Simulation summary

With PBE+D3(BJ), we obtain for AlB3N4 (Imm2) (at 0.5 GPa) a longest distance from Al to its first shell of neighbours of 1.698 Å and a change in volume of -1.579 %.
Calculations on InAlO₃ (Cm) (uniaxial strain ε = -2.25% along [001]) with DFT (PBE) yield a longest distance from Al to its first shell of neighbours of 2.065 Å and a mean transverse strain of 0.978 %.
With DFT (PBE), we obtain for Zn4AlVO8 (P2/m) (+0.8% uniaxial strain along [001]) a longest distance from Al to its first shell of neighbours of 1.958 Å and a mean transverse strain of -0.176 %.
Calculations on Al₄O₅ (Cmcm) (under 2.5 GPa pressure) with DFT (PBEsol) yield a longest distance from Al to its first shell of neighbours of 1.947 Å and a change in volume of -1.966 %.
Calculations on Ga₄AlP₄As (Imm2) (+0.8% isotropic strain within the (001) plane) with DFT (PBEsol) yield a longest distance from Al to its first shell of neighbours of 2.434 Å and a strain normal to the (001) plane of -0.740 %.
With DFT (r2SCAN), we obtain for V₁₂AlSn₃ (Pmmm) (+1.5% isotropic strain within the (100) plane) a longest distance from Al to its first shell of neighbours of 2.738 Å and a strain normal to the (100) plane of -1.719 %.
Calculations on Co₂CuAl₃ (C2/m) (-2.4% isotropic strain within the (001) plane) with DFT (PBE) yield a longest distance from Al to its first shell of neighbours of 2.713 Å and a strain normal to the (001) plane of 1.867 %.
With DFT (LDA), we obtain for Ta₄NiAl₁₁ (C222) (-1% isotropic strain within the (001) plane) a longest distance from Al to its first shell of neighbours of 2.867 Å and a strain normal to the (001) plane of 0.337 %.
With DFT (PBEsol), we obtain for CuAl₂B₆ (C2/m) (-3.6% isotropic strain within the (001) plane) a longest distance from Al to its first shell of neighbours of 2.525 Å and a strain normal to the (001) plane of 4.341 %.
With DFT (PBE), we obtain for In₂GaAlN₄ (Cm) (-1% isotropic strain within the (001) plane) a longest distance from Al to its first shell of neighbours of 1.972 Å and a strain normal to the (001) plane of 0.797 %.
Calculations on Al₄GeSiS₁₀ (Pmn2₁) (+0.8% isotropic strain within the (001) plane) with DFT (PBE) yield a longest distance from Al to its first shell of neighbours of 2.610 Å and a strain normal to the (001) plane of -0.546 %.
With DFT (PBEsol), we obtain for Al₄PAs₂Sb (Pmm2) (uniaxial strain ε = +1% along [001]) a longest distance from Al to its first shell of neighbours of 2.615 Å and a mean transverse strain of -0.330 %.
With DFT (r2SCAN), we obtain for sillimanite (Al₂SiO₅) (Pnma) (+0.8% isotropic strain within the (100) plane) a longest distance from Al to its first shell of neighbours of 1.947 Å and a strain normal to the (100) plane of -0.802 %.
With DFT (PBE), we obtain for ScAlO₃ perovskite (-2.4% isotropic strain within the (001) plane) a longest distance from Al to its first shell of neighbours of 1.897 Å and a strain normal to the (001) plane of 1.684 %.
With DFT (PBE), we obtain for Al₄GaP₄Sb (Cm) (-3% isotropic strain within the (001) plane) a longest distance from Al to its first shell of neighbours of 2.631 Å and a strain normal to the (001) plane of 2.619 %.
With DFT (r2SCAN), we obtain for In₄AlP₂Sb₃ (Imm2) (+0.5% isotropic strain within the (001) plane) a longest distance from Al to its first shell of neighbours of 2.670 Å and a strain normal to the (001) plane of -0.553 %.
With DFT (PBEsol), we obtain for CoNiAl₂ (P2/m) (-0.75% isotropic strain within the (010) plane) a longest distance from Al to its first shell of neighbours of 2.712 Å and a strain normal to the (010) plane of 0.645 %.
With DFT (PBE), we obtain for YScAl₂N₄ (Pmm2) (-1.5% isotropic strain within the (100) plane) a longest distance from Al to its first shell of neighbours of 2.268 Å and a strain normal to the (100) plane of 0.634 %.
With DFT (r2SCAN), we obtain for LaScAl₂O₆ (Imm2) (uniaxial strain ε = +0.5% along [001]) a longest distance from Al to its first shell of neighbours of 1.965 Å and a mean transverse strain of -0.126 %.
With DFT (r2SCAN), we obtain for TiAl₂ (Cmmm) a longest distance from Al to its first shell of neighbours of 2.884 Å.
Calculations on In₂Al₃As₅ (C2) (+2% isotropic strain within the (001) plane) with DFT (PBE) yield a longest distance from Al to its first shell of neighbours of 2.529 Å and a strain normal to the (001) plane of -1.537 %.
Calculations on AlTaO₄ (Cmmm) (+2% isotropic strain within the (100) plane) with DFT (PBE) yield a longest distance from Al to its first shell of neighbours of 2.040 Å and a strain normal to the (100) plane of -0.352 %.
Calculations on InGaAlN₃ (Cmc2₁) (under 2.5 GPa pressure) with DFT (PBEsol) yield a longest distance from Al to its first shell of neighbours of 1.908 Å and a change in volume of -1.397 %.
Calculations on Sc₆InAlN₈ (Pmmm) (uniaxial strain ε = +1.5% along [100]) with DFT (PBE) yield a longest distance from Al to its first shell of neighbours of 2.201 Å and a mean transverse strain of -0.303 %.